DFT results

[r²SCAN+rVV10 on rescaled r²SCAN geometries] CoAl in Pm-3m, no. 221, Br bound to the Al vacancy (remark: not checked against measurements; run without spin, though r2SCAN would give the crystal moments; the small cell strains the interstitial, raising its energy): base-10 logarithm of the number of vacancies per host atom needed to bind half of the bromine atoms at 100 °C = -105.4, base-10 logarithm of the number of vacancies per host atom needed to bind half of the bromine atoms at 400 °C = -58.7, base-10 logarithm of the number of vacancies per host atom needed to bind half of the bromine atoms at 800 °C = -37.1
[r2SCAN] RuAl in Pm-3m, no. 221, Br bound to the Al vacancy (remark: not checked against measurements; the small cell strains the interstitial, raising its energy; the lone vacancy reconstructs, with one Ru atom moved from its own site to a site of Al): base-10 logarithm of the number of vacancies per host atom needed to bind half of the bromine atoms at 100 °C = -87.4, base-10 logarithm of the number of vacancies per host atom needed to bind half of the bromine atoms at 400 °C = -48.3, base-10 logarithm of the number of vacancies per host atom needed to bind half of the bromine atoms at 800 °C = -30.1